DFT results

potassium sodium nickel fluoride (KNaNiF6) [F-43m, no. 216] was studied in MS2 (remark: doubtful: the cell and its end members may not have kept one structure), where its formation energy referenced to the Fm-3m phases of K2NiF6 and Na2NiF6 equals 12.56 meV atom⁻¹.